According to r²SCAN, K1 N1 O2 (P21/c, monoclinic) has a theoretical band gap of 2.95 eV.
At the GW (G₀W₀@HSE06) level, BaAuNiF6 (barium gold nickel fluoride) (C2, monoclinic) shows a theoretical band gap of 5.49 eV.